DFT results

formula	space group	case	method	remark	E<sub>rel</sub> (reference: P4/mmm ordering, 33% unlike pairs) [meV per atom]
Ba<sub>2</sub>FeNbO<sub>6</sub>	P4/mmm	P4/mmm order with 67% unlike pairs	r2SCAN	doubtful: it includes the strain energy of another functional's geometry	-10.64